First-principles data

Q: What does r²SCAN with semicore states give for an O atom (bonded to 1 Ga and 2 Zn at 1.84 to 1.95 Å) in a-InGaZnO4 at a low density of 5.53 g/cm³ (melt-quench model no. 8, without defects) (remark: such values missed their lab check; a learned potential made the glass)?
A: The C_Q (e²qQ/h) of ¹⁷O is 5.61 MHz.